Simulation summary

crystal, case, theory, remark, result
amorphous In2O3, "In atom (with a share of the trapped electrons; neighbours O at 2.11, 2.24, 2.36 and 2.37 Å; nearest metal In at 2.82 Å; 2.71 Å from the defect) at interstitial H (charge -1; as a hydroxyl; nearest metals In at 2.5 Å, In at 2.6 Å, In at 2.7 Å, In at 2.8 Å and In at 2.9 Å)", LAK on r2SCAN geometries, "such values missed their lab check, which had only other elements; a learned potential made the glass; it may ionize in a larger cell; metals trap two of the electrons, and in HSE06 such forms are almost never as stable as charge +1; includes a lasting rearrangement of the glass", quadrupole coupling constant C_Q of ¹¹⁵In -299 MHz; quadrupolar asymmetry parameter η_Q 0.31
amorphous InGaZnO4 (cooled at 270 K/ps), "In atom (bonded to 6 O; 3.83 Å from the defect) at an O vacancy with one H 4.0 Å away (charge -1; as H on metal; the missing O was bonded to 2 In and 1 Ga; the metals nearest to the vacant site are Zn at 1.7 Å, In at 2.0 Å, In at 2.5 Å, Zn at 3.0 Å and Ga at 3.5 Å)", HSE06 on r2SCAN geometries, "such values missed their lab check, which had only other elements; a learned potential made the glass; it may ionize in a larger cell; metals trap two of the electrons, and in HSE06 such forms are almost never as stable as charge +1", quadrupole coupling constant C_Q of ¹¹⁵In 270 MHz
amorphous In-Ga oxide (In:Ga = 2:1), "In atom (bonded to 5 O and 1 H; to 6 O without the defect; 2.00 Å from the defect) at interstitial H (charge -1; as H on metal; nearest metals In at 2.0 Å, In at 2.0 Å, Ga at 3.0 Å, Ga at 3.2 Å and In at 3.5 Å)", LAK on r2SCAN geometries, "such values missed their lab check, which had only other elements; a learned potential made the glass; usually not the lowest form at this charge; includes a lasting rearrangement of the glass", quadrupole coupling constant C_Q of ¹¹⁵In 203 MHz
a-In–Ga–Zn–O with cation ratio In:Ga:Zn = 10:1:1, "In atom (bonded to 6 O; to 5 O without the defect; 3.16 Å from the defect) at interstitial H (charge -1; as a hydroxyl; nearest metals Ga at 2.7 Å, Zn at 2.7 Å, In at 2.8 Å, In at 3.0 Å and In at 3.2 Å)", HSE06 on r2SCAN geometries, "such values missed their lab check, which had only other elements; a learned potential made the glass; it may ionize in a larger cell; metals trap two of the electrons, and in HSE06 such forms are almost never as stable as charge +1; includes a lasting rearrangement of the glass", quadrupole coupling constant C_Q of ¹¹⁵In 233 MHz
a-In–Ga–Zn–O with cation ratio In:Ga:Zn = 1:3:2, "In atom (bonded to 5 O; to 6 O without the defect; 2.44 Å from the defect) at an O vacancy with one H 2.1 Å away (charge -1; as H on metal; the missing O was bonded to 1 In, 1 Ga and 1 Zn; the metals nearest to the vacant site are Zn at 1.5 Å, Ga at 1.6 Å, In at 2.4 Å, Ga at 3.1 Å and Zn at 3.3 Å)", HSE06 on r2SCAN geometries, "such values missed their lab check, which had only other elements; a learned potential made the glass; the structure isn't a minimum in HSE06; metals trap two of the electrons, and in HSE06 such forms are almost never as stable as charge +1", quadrupole coupling constant C_Q of ¹¹⁵In -215 MHz
"indium zinc oxide (amorphous, 5 In per 1 Zn)", "In atom (bonded to 6 O at 2.09 to 2.26 Å), defect-free, quenched sample 3", LAK on r2SCAN geometries, "such values missed their lab check, which had only other elements; a learned potential made the glass", quadrupole coupling constant C_Q of ¹¹⁵In -225 MHz
a-In–Ga–Zn–O with cation ratio In:Ga:Zn = 2:3:1, "In atom (bonded to 5 O; 3.21 Å from the defect) at an O vacancy holding two H (charge 0; as two H on metals; the missing O was bonded to 1 In and 2 Ga; nearest metals Ga at 2.0 Å, In at 2.1 Å, Ga at 2.5 Å, In at 3.0 Å and Ga at 3.4 Å)", LAK on r2SCAN geometries, "such values missed their lab check, which had only other elements; a learned potential made the glass", quadrupole coupling constant C_Q of ¹¹⁵In 143 MHz
amorphous In-Ga-Zn oxide (In:Ga:Zn = 2:1:2), "In atom (bonded to 6 O; 3.76 Å from the defect) at interstitial H (charge -1; as H on metal; nearest metals In at 1.8 Å, Zn at 1.9 Å, Ga at 2.7 Å, Zn at 2.8 Å and In at 3.6 Å)", r2SCAN, "such values missed their lab check, which had only other elements; a learned potential made the glass; usually not the lowest form at this charge; includes a lasting rearrangement of the glass", quadrupole coupling constant C_Q of ¹¹⁵In 98 MHz; quadrupolar asymmetry parameter η_Q 0.47